Computed values

RPBE//r2SCAN+rVV10 gives the reaction Hf* + F* + SiI4(g) → HfI* + SiFI3(g) at a top Hf atom (originally bonded to 6 F) on amorphous HfOF2 (1.39 nm² cell) (remark: not checked against measurements; one site of one small amorphous model) a reaction energy of the ligand's uptake of 0.01 eV. HSE06-D3(BJ)//r2SCAN+rVV10 predicts that the reaction YH* + F* + H2(g) → YH2* + HF(g) at a top Y atom (originally bonded to 3 O and 3 F) on fluorinated Y<sub>2</sub>O<sub>3</sub>(111) surface of the bixbyite phase at a F coverage of 3.1 nm⁻² (simulation cell with a 1.94 nm² cross-section parallel to the surface) (remark: not checked against measurements) has a reaction energy of the ligand's uptake of 2.24 eV.